{"compound": "an isolated pair of neutral Rb atoms", "system": "lowest electronic state found, head-on collision, by centre-of-mass energy", "method": "scalar-relativistic PBE0", "remark": "not checked against measurements", "turning-point distance for a collision energy of 1000 eV [Å]": 0.630, "turning-point distance for a collision energy of 3000 eV [Å]": 0.4469}
{"compound": "an isolated pair of neutral Sc and Tc atoms", "system": "lowest electronic state found, head-on collision, by centre-of-mass energy", "method": "scalar-relativistic LDA", "remark": "not checked against measurements", "turning-point distance for a collision energy of 1000 eV [Å]": 0.577, "turning-point distance for a collision energy of 3000 eV [Å]": 0.3967}
{"compound": "an isolated pair of neutral Rb and Au atoms", "system": "lowest electronic state found, head-on collision, by centre-of-mass energy", "method": "scalar-relativistic ωB97M-V", "remark": "not checked against measurements", "turning-point distance for a collision energy of 1 eV [Å]": 2.089, "turning-point distance for a collision energy of 3 eV [Å]": 1.961, "turning-point distance for a collision energy of 10 eV [Å]": 1.732, "turning-point distance for a collision energy of 30 eV [Å]": 1.481, "turning-point distance for a collision energy of 100 eV [Å]": 1.200, "turning-point distance for a collision energy of 300 eV [Å]": 0.958}
{"compound": "isolated neutral Mg–Sc atom pair", "system": "lowest state identified, atoms colliding head-on, vs. initial relative kinetic energy", "method": "scalar-relativistic MP2", "remark": "not checked against measurements", "turning-point distance for a collision energy of 3 eV [Å]": 2.039, "turning-point distance for a collision energy of 10 eV [Å]": 1.558, "turning-point distance for a collision energy of 30 eV [Å]": 1.230, "turning-point distance for a collision energy of 300 eV [Å]": 0.628, "turning-point distance for a collision energy of 1000 eV [Å]": 0.4187, "turning-point distance for a collision energy of 3000 eV [Å]": 0.2596}
{"compound": "an isolated pair of neutral Ni and Nb atoms", "system": "lowest electronic state found, head-on collision, by centre-of-mass energy", "method": "scalar-relativistic CCSD(T)", "remark": "not checked against measurements", "turning-point distance for a collision energy of 1 eV [Å]": 1.702, "turning-point distance for a collision energy of 3 eV [Å]": 1.575, "turning-point distance for a collision energy of 10 eV [Å]": 1.421, "turning-point distance for a collision energy of 30 eV [Å]": 1.238, "turning-point distance for a collision energy of 1000 eV [Å]": 0.601, "turning-point distance for a collision energy of 3000 eV [Å]": 0.4215}
{"compound": "an isolated pair of neutral V and Ta atoms", "system": "lowest electronic state found, head-on collision, by centre-of-mass energy", "method": "scalar-relativistic CCSD(T)", "remark": "not checked against measurements; lacks spin-orbit coupling, which matters here", "turning-point distance for a collision energy of 30 eV [Å]": 1.253}
{"compound": "isolated neutral Cu–Se atom pair", "system": "lowest state identified, atoms colliding head-on, vs. initial relative kinetic energy", "method": "scalar-relativistic LDA", "remark": "not checked against measurements", "turning-point distance for a collision energy of 1000 eV [Å]": 0.573, "turning-point distance for a collision energy of 3000 eV [Å]": 0.3995}
{"compound": "neutral W atom interacting with a second neutral W atom in vacuum", "system": "lowest state identified, atoms colliding head-on, vs. initial relative kinetic energy", "method": "scalar-relativistic r²SCAN", "remark": "not checked against measurements", "turning-point distance for a collision energy of 300 eV [Å]": 0.975, "turning-point distance for a collision energy of 1000 eV [Å]": 0.756, "turning-point distance for a collision energy of 3000 eV [Å]": 0.577}
{"compound": "an isolated pair of neutral Cs and Bi atoms", "system": "lowest electronic state found, head-on collision, by centre-of-mass energy", "method": "scalar-relativistic PBE0", "remark": "not checked against measurements", "turning-point distance for a collision energy of 300 eV [Å]": 1.071, "turning-point distance for a collision energy of 1000 eV [Å]": 0.798, "turning-point distance for a collision energy of 3000 eV [Å]": 0.584}
{"compound": "isolated neutral N–Co atom pair", "system": "lowest state identified, atoms colliding head-on, vs. initial relative kinetic energy", "method": "scalar-relativistic ωB97M-V", "remark": "not checked against measurements", "turning-point distance for a collision energy of 1 eV [Å]": 1.268, "turning-point distance for a collision energy of 3 eV [Å]": 1.198, "turning-point distance for a collision energy of 10 eV [Å]": 1.067, "turning-point distance for a collision energy of 30 eV [Å]": 0.901, "turning-point distance for a collision energy of 100 eV [Å]": 0.703, "turning-point distance for a collision energy of 300 eV [Å]": 0.537}
{"compound": "isolated neutral He–Br atom pair", "system": "lowest state identified, atoms colliding head-on, vs. initial relative kinetic energy", "method": "scalar-relativistic Hartree-Fock", "remark": "not checked against measurements", "turning-point distance for a collision energy of 1 eV [Å]": 1.892, "turning-point distance for a collision energy of 3 eV [Å]": 1.550, "turning-point distance for a collision energy of 10 eV [Å]": 1.172, "turning-point distance for a collision energy of 30 eV [Å]": 0.863, "turning-point distance for a collision energy of 100 eV [Å]": 0.610, "turning-point distance for a collision energy of 300 eV [Å]": 0.4064}
{"compound": "isolated neutral Mg–S atom pair", "system": "lowest state identified, atoms colliding head-on, vs. initial relative kinetic energy", "method": "scalar-relativistic CCSD(T)", "remark": "not checked against measurements", "turning-point distance for a collision energy of 1 eV [Å]": 1.680, "turning-point distance for a collision energy of 3 eV [Å]": 1.590, "turning-point distance for a collision energy of 10 eV [Å]": 1.402, "turning-point distance for a collision energy of 30 eV [Å]": 1.138, "turning-point distance for a collision energy of 100 eV [Å]": 0.824, "turning-point distance for a collision energy of 300 eV [Å]": 0.601}
{"compound": "an isolated pair of neutral As and Y atoms", "system": "lowest electronic state found, head-on collision, by centre-of-mass energy", "method": "scalar-relativistic PBE0", "remark": "not checked against measurements", "turning-point distance for a collision energy of 1000 eV [Å]": 0.618, "turning-point distance for a collision energy of 3000 eV [Å]": 0.4365}
{"compound": "an isolated pair of neutral Mo and Os atoms", "system": "lowest electronic state found, head-on collision, by centre-of-mass energy", "method": "scalar-relativistic ωB97M-V", "remark": "not checked against measurements", "turning-point distance for a collision energy of 300 eV [Å]": 0.945, "turning-point distance for a collision energy of 1000 eV [Å]": 0.718, "turning-point distance for a collision energy of 3000 eV [Å]": 0.528}
{"compound": "an isolated pair of neutral As and Zr atoms", "system": "lowest electronic state found, head-on collision, by centre-of-mass energy", "method": "scalar-relativistic LDA", "remark": "not checked against measurements", "turning-point distance for a collision energy of 1 eV [Å]": 1.763, "turning-point distance for a collision energy of 3 eV [Å]": 1.708, "turning-point distance for a collision energy of 10 eV [Å]": 1.577, "turning-point distance for a collision energy of 30 eV [Å]": 1.374, "turning-point distance for a collision energy of 100 eV [Å]": 1.102, "turning-point distance for a collision energy of 300 eV [Å]": 0.850}
{"compound": "isolated neutral F–Ca atom pair", "system": "lowest state identified, atoms colliding head-on, vs. initial relative kinetic energy", "method": "scalar-relativistic LDA", "remark": "not checked against measurements", "turning-point distance for a collision energy of 1 eV [Å]": 1.338, "turning-point distance for a collision energy of 3 eV [Å]": 1.293, "turning-point distance for a collision energy of 10 eV [Å]": 1.177, "turning-point distance for a collision energy of 30 eV [Å]": 0.988, "turning-point distance for a collision energy of 100 eV [Å]": 0.760, "turning-point distance for a collision energy of 300 eV [Å]": 0.573}
{"compound": "an isolated pair of neutral Ru and I atoms", "system": "lowest electronic state found, head-on collision, by centre-of-mass energy", "method": "scalar-relativistic MP2", "remark": "not checked against measurements", "turning-point distance for a collision energy of 1000 eV [Å]": 0.715, "turning-point distance for a collision energy of 3000 eV [Å]": 0.516}
{"compound": "isolated neutral Na–Ti atom pair", "system": "lowest state identified, atoms colliding head-on, vs. initial relative kinetic energy", "method": "scalar-relativistic LDA", "remark": "not checked against measurements", "turning-point distance for a collision energy of 1000 eV [Å]": 0.4092, "turning-point distance for a collision energy of 3000 eV [Å]": 0.2535}
{"compound": "an isolated pair of neutral P and In atoms", "system": "lowest electronic state found, head-on collision, by centre-of-mass energy", "method": "scalar-relativistic LDA", "remark": "not checked against measurements", "turning-point distance for a collision energy of 1000 eV [Å]": 0.554, "turning-point distance for a collision energy of 3000 eV [Å]": 0.3765}
{"compound": "isolated neutral Al–Te atom pair", "system": "lowest state identified, atoms colliding head-on, vs. initial relative kinetic energy", "method": "scalar-relativistic Hartree-Fock", "remark": "not checked against measurements", "turning-point distance for a collision energy of 1 eV [Å]": 1.915, "turning-point distance for a collision energy of 3 eV [Å]": 1.816, "turning-point distance for a collision energy of 10 eV [Å]": 1.618, "turning-point distance for a collision energy of 30 eV [Å]": 1.356, "turning-point distance for a collision energy of 100 eV [Å]": 1.038, "turning-point distance for a collision energy of 300 eV [Å]": 0.793}
{"compound": "isolated neutral Ne–Cd atom pair", "system": "lowest state identified, atoms colliding head-on, vs. initial relative kinetic energy", "method": "scalar-relativistic ωB97M-V", "remark": "not checked against measurements", "turning-point distance for a collision energy of 1 eV [Å]": 2.120, "turning-point distance for a collision energy of 3 eV [Å]": 1.802, "turning-point distance for a collision energy of 10 eV [Å]": 1.494, "turning-point distance for a collision energy of 30 eV [Å]": 1.240, "turning-point distance for a collision energy of 100 eV [Å]": 0.964, "turning-point distance for a collision energy of 300 eV [Å]": 0.714}
{"compound": "isolated neutral Ar–Tl atom pair", "system": "lowest state identified, atoms colliding head-on, vs. initial relative kinetic energy", "method": "scalar-relativistic ωB97M-V", "remark": "not checked against measurements", "turning-point distance for a collision energy of 300 eV [Å]": 0.873, "turning-point distance for a collision energy of 1000 eV [Å]": 0.630, "turning-point distance for a collision energy of 3000 eV [Å]": 0.4404}
{"compound": "isolated neutral Ni–Y atom pair", "system": "lowest state identified, atoms colliding head-on, vs. initial relative kinetic energy", "method": "scalar-relativistic MP2", "remark": "not checked against measurements; far from CCSD(T), as second order isn't enough", "turning-point distance for a collision energy of 1 eV [Å]": 1.538, "turning-point distance for a collision energy of 3 eV [Å]": 1.492, "turning-point distance for a collision energy of 10 eV [Å]": 1.385}
{"compound": "isolated neutral In–Os atom pair", "system": "lowest state identified, atoms colliding head-on, vs. initial relative kinetic energy", "method": "scalar-relativistic r²SCAN", "remark": "not checked against measurements; lacks spin-orbit coupling, which matters here", "turning-point distance for a collision energy of 1 eV [Å]": 2.023, "turning-point distance for a collision energy of 3 eV [Å]": 1.929, "turning-point distance for a collision energy of 10 eV [Å]": 1.746, "turning-point distance for a collision energy of 30 eV [Å]": 1.520, "turning-point distance for a collision energy of 100 eV [Å]": 1.239}
{"compound": "an isolated pair of neutral Ar and Sr atoms", "system": "lowest electronic state found, head-on collision, by centre-of-mass energy", "method": "scalar-relativistic LDA", "remark": "not checked against measurements", "turning-point distance for a collision energy of 1000 eV [Å]": 0.542, "turning-point distance for a collision energy of 3000 eV [Å]": 0.3694}
{"compound": "isolated neutral B–Lu atom pair", "system": "lowest state identified, atoms colliding head-on, vs. initial relative kinetic energy", "method": "scalar-relativistic CCSD(T)", "remark": "not checked against measurements", "turning-point distance for a collision energy of 1 eV [Å]": 1.691, "turning-point distance for a collision energy of 3 eV [Å]": 1.549, "turning-point distance for a collision energy of 10 eV [Å]": 1.292, "turning-point distance for a collision energy of 30 eV [Å]": 1.056, "turning-point distance for a collision energy of 100 eV [Å]": 0.818, "turning-point distance for a collision energy of 300 eV [Å]": 0.606}
{"compound": "isolated neutral La–Bi atom pair", "system": "lowest state identified, atoms colliding head-on, vs. initial relative kinetic energy", "method": "scalar-relativistic ωB97M-V", "remark": "not checked against measurements", "turning-point distance for a collision energy of 300 eV [Å]": 1.066, "turning-point distance for a collision energy of 1000 eV [Å]": 0.796, "turning-point distance for a collision energy of 3000 eV [Å]": 0.584}
{"compound": "an isolated pair of neutral Lu and Pt atoms", "system": "lowest electronic state found, head-on collision, by centre-of-mass energy", "method": "scalar-relativistic LDA", "remark": "not checked against measurements; lacks spin-orbit coupling, which matters here", "turning-point distance for a collision energy of 1 eV [Å]": 1.719, "turning-point distance for a collision energy of 3 eV [Å]": 1.679, "turning-point distance for a collision energy of 10 eV [Å]": 1.577, "turning-point distance for a collision energy of 30 eV [Å]": 1.420, "turning-point distance for a collision energy of 100 eV [Å]": 1.197}
{"compound": "isolated neutral Ir–Au atom pair", "system": "lowest state identified, atoms colliding head-on, vs. initial relative kinetic energy", "method": "scalar-relativistic CCSD(T)", "remark": "not checked against measurements", "turning-point distance for a collision energy of 300 eV [Å]": 1.023}
{"compound": "neutral Na atom interacting with a second neutral Na atom in vacuum", "system": "lowest state identified, atoms colliding head-on, vs. initial relative kinetic energy", "method": "scalar-relativistic Hartree-Fock", "remark": "not checked against measurements", "turning-point distance for a collision energy of 1000 eV [Å]": 0.328, "turning-point distance for a collision energy of 3000 eV [Å]": 0.1956}
{"compound": "isolated neutral Cl–Ar atom pair", "system": "lowest state identified, atoms colliding head-on, vs. initial relative kinetic energy", "method": "scalar-relativistic r²SCAN", "remark": "not checked against measurements", "turning-point distance for a collision energy of 1 eV [Å]": 2.171, "turning-point distance for a collision energy of 3 eV [Å]": 1.904, "turning-point distance for a collision energy of 10 eV [Å]": 1.572, "turning-point distance for a collision energy of 30 eV [Å]": 1.252, "turning-point distance for a collision energy of 100 eV [Å]": 0.966, "turning-point distance for a collision energy of 300 eV [Å]": 0.700}
{"compound": "isolated neutral C–Mo atom pair", "system": "lowest state identified, atoms colliding head-on, vs. initial relative kinetic energy", "method": "scalar-relativistic CCSD(T)", "remark": "not checked against measurements", "turning-point distance for a collision energy of 1000 eV [Å]": 0.4006, "turning-point distance for a collision energy of 3000 eV [Å]": 0.2565}